{"compound": "amorphous In-Ga oxide (In:Ga = 1:2)", "system": "O atom (bonded to 3 Ga; 3.72 Å from the defect) at an O vacancy holding two H (charge 0; as two H on metals; the missing O was bonded to 1 In and 2 Ga; nearest metals Ga at 1.9 Å, In at 2.4 Å, In at 3.1 Å, Ga at 3.3 Å and Ga at 3.4 Å)", "method": "DFT (r2SCAN)", "remark": "not checked against measurements; a learned potential made the glass; includes a lasting rearrangement of the glass; with the core hole its sign may differ", "initial-state O 1s core-level shift (CLS) from the mean O binding energy in the defect-free film [eV]": -0.30, "initial-state oxygen 1s core-electron binding energy minus that of the same atom without the defect [eV]": -0.14}
{"compound": "TiSi2", "space_group": "Fddd, orthorhombic", "system": "free-standing (010) nanofilm (thickness 1.24 nm), a < b < c setting, 18 atomic planes, Si-terminated top and bottom, as-cut spacing of 0.72 Å to the next Ti plane, 300 K, I ∥ [100]", "method": "RPBE on rescaled r2SCAN geometries", "remark": "not checked against measurements", "ballistic electrical conductance per unit width with a rigid -0.2 eV shift of the Fermi level [G₀/nm]": 10.2, "ballistic electrical conductance per unit width with a rigid -0.1 eV shift of the Fermi level [G₀/nm]": 9.60, "ballistic electrical conductance per unit width with a rigid +0.1 eV shift of the Fermi level [G₀/nm]": 8.35, "ballistic electrical conductance per unit width with a rigid +0.2 eV shift of the Fermi level [G₀/nm]": 6.66}
{"compound": "silicon-doped R3m InGaZnO4 with a dopant concentration of 3.1×10²¹ cm⁻³ (25% of the indium sites)", "system": "layered Ga/Zn ordering, periodically repeated neutral impurities, r2SCAN lattice of the pure host crystal, spin-orbit coupling not included", "method": "HSE06 on r2SCAN geometries", "remark": "this method missed its lab check", "calculated band gap change of the undoped host at the same electron concentration in a jellium background [eV]": -0.244, "increase in the absorption threshold energy on adding the same number of electrons to the undoped host in jellium [eV]": 1.878, "conductivity effective mass of the undoped host with an equal electron concentration in jellium [m₀]": 0.610, "Drude plasma frequency of the pristine host with the same electron concentration and a uniform compensating background [eV]": 2.63}
{"compound": "methylated amorphous SiO2 (a model of SiOCH), with 2.8 Si-CH3 and 1.4 OH per nm², carrying the product of O-H* + RuCp2 → O-Ru(C5H5)* + CpH", "system": "H2 adsorbed, 1.45 nm² cell", "method": "r2SCAN+rVV10", "remark": "not checked against measurements; one patch of a glass that a learned potential made; the slab may have a lower form", "ΔE_ads for the molecularly adsorbed state (negative = stable) [eV]": -0.50}
{"compound": "the reaction cyclo[C(CH2CH3)CH2CH2CH2CH2]* → cyclo[C(CH2CH3)CH2CH2CH2CH]* + H* on Ru/Si-terminated CsCl-type RuSi(110)", "method": "optB88-vdW//rev-vdW-DF2", "remark": "not checked against measurements", "ΔE of reaction with adsorbates at infinite separation [eV]": 0.08}
{"compound": "interstitial O in amorphous InGaZnO4", "system": "at a site where it rests at charge 0 as a peroxide ion, with O bonded to Zn at 1.95 Å, Zn at 2.06 Å, and O bonded to Ga at 1.90 Å, In at 2.32 Å", "method": "DFT (r2SCAN)", "remark": "a learned potential made the glass; not checked against measurements, and a related check on crystals missed; a single hole may be bound too weakly; one site in one model", "(−/0) CTL below the CBM [eV]": 0.09, "(2−/−) CTL below the CBM [eV]": 1.16, "(−/0) CTL above the VBM [eV]": 1.27, "(2−/−) CTL above the VBM [eV]": 0.20}
{"compound": "non-crystalline In–Ga–Zn oxide with [In]:[Ga]:[Zn] = 1:1:4", "system": "O atom (of a hydroxyl; neighbours Zn at 2.01 Å (which has 4 O), Zn at 2.12 Å (4 O), In at 2.14 Å (5 O); H at 1.011 Å; 1.01 Å from the defect) at interstitial H (charge +1; as a hydroxyl; nearest metals Zn at 2.3 Å, Zn at 2.4 Å, Zn at 2.4 Å, In at 2.5 Å and Zn at 2.6 Å), spectrum broadened by 1 eV, photon energies calibrated using the experimental ZnO peak", "method": "r2SCAN with a full core hole", "remark": "such values missed their lab check; a learned potential made the glass; includes a lasting rearrangement of the glass", "onset energy of the oxygen K-edge NEXAFS spectrum at the 0.25 Mb level [eV]": 533.15, "intensity-weighted mean energy of the O K-edge absorption (528–548 eV) [eV]": 539.67, "O K-edge XAS peak position (1st of 2 peaks) [eV]": 538.8, "O K-edge absorption peak energy (2nd of 2 peaks) [eV]": 545.8}
{"compound": "gas-phase dissociative electron attachment e⁻ + tBuOH → CH3C(CH2)(CH3)OH + H⁻", "system": "parent molecule: tert-butanol", "method": "CCSD(T)//ωB97X-D3(BJ)", "remark": "not checked against measurements", "thermochemical threshold Eth(0 K) [eV]": 3.63}
{"compound": "CH3I* ⟶ CH3* + I* at the Ni-terminated (100) facet of δ-phase Ni2Si (lattice constants b < a < c)", "method": "optB88-vdW//rev-vdW-DF2", "remark": "the same calculation in rev-vdW-DF2 missed its lab check", "activation barrier relative to the adsorbed reactant [eV]": 0.48, "transition-state level on the energy profile, with the gas-phase reactant as zero [eV]": -0.63}
{"compound": "(31-40) 180° domain wall in wurtzite LiI", "system": "IDB* inversion domain boundary, kinks every 3½ unit cells, wall step by motion of these kinks, biaxial strain of -3% normal to the c axis", "method": "r2SCAN+rVV10", "remark": "not checked against measurements", "domain-wall energy [mJ/m²]": 41.3, "energy barrier for domain-wall motion by one step, per unit area [mJ/m²]": 22.0, "critical field for barrierless motion of the entire domain wall at 0 K [MV/cm]": 21, "ΔP across the domain wall [μC/cm2]": 49.9}
{"compound": "bare Ru(0001)", "system": "reaction Ru(EtCp)(NC4H4) → C11H12NRu* + H* (by C-H scission; Ru(EtCp)(NC4H4) = (ethylcyclopentadienyl)(pyrrolyl)ruthenium), 1.01 nm² cell", "method": "rev-vdW-DF2//r2SCAN+rVV10", "remark": "r2SCAN+rVV10 missed its lab check on barriers; crowded by its periodic images", "apparent barrier (transition state vs. separated reactants) [eV]": -3.07}
{"compound": "gallium zinc oxide (amorphous, 1 Ga per 2 Zn)", "system": "Zn atom (bonded to 4 O; 3.39 Å from the defect) at an O vacancy (charge 0; the missing O was bonded to 2 Ga and 1 Zn; nearest metals Ga at 1.6 Å, Ga at 1.6 Å, Zn at 2.9 Å, Zn at 3.4 Å and Zn at 3.4 Å)", "method": "DFT (r2SCAN)", "remark": "such values missed their lab check; a learned potential made the glass; includes a lasting rearrangement of the glass", "⁶⁷Zn quadrupolar coupling constant C_Q [MHz]": 17.1, "asymmetry ηQ of the quadrupole coupling tensor": 0.55}
{"compound": "decomposition of surface-bound CF2O to surface-bound CFO and fluorine adatom on W(110)", "method": "rev-vdW-DF2", "remark": "not checked against measurements", "ΔE of reaction with adsorbates at infinite separation [eV]": -1.92}
{"compound": "As-substituted 2H-MoSe2 (P63/mmc, 6.25% of the Se sublattice, 2.0×10²¹ dopants/cm³)", "system": "bulk layered material, ordered neutral dopants, lattice constants fixed at pristine r2SCAN+rVV10 values, SOC neglected", "method": "r2SCAN on r2SCAN+rVV10 geometries", "remark": "the same calculation in HSE06 missed its lab check", "calculated shift in band-gap energy when the undoped host is given as many holes, balanced by a uniform negative background charge [eV]": 0.016}
{"compound": "first transition state in the aqueous cleavage of the Ge-F bond of [GeF5-F]²⁻ by acid hydrolysis with H3O⁺", "system": "3 further explicit waters, etchant at 1 mol/L, dissociative path; at this point: Ge-F breaks and H transfer", "method": "ωB97M-V/SMD//B3LYP-D4", "partial charge on the central Ge from IAO population analysis [e]": 1.96, "IAO partial charge of the leaving fluorine atom [e]": -0.58}
{"compound": "hexagonal La2O3", "system": "vacant O site, charge +1, spin 1/2, on the O site with 6 La at a mean 2.73 Å, about D3d symmetry, nucleus: O with 4 La at 2.37 to 2.40 Å, 2.4 Å from the atom with the most spin, mean of 6 alike", "method": "DD-PBE0 on HSE06 geometries", "¹⁷O A_iso [MHz]": -1.19, "A_dip(¹⁷O) (A∥ = A_iso + 2A_dip) [MHz]": -0.28, "¹⁷O NQCC [MHz]": -0.44, "integrated spin magnetization in the atom's Voronoi volume [electrons]": 0.002}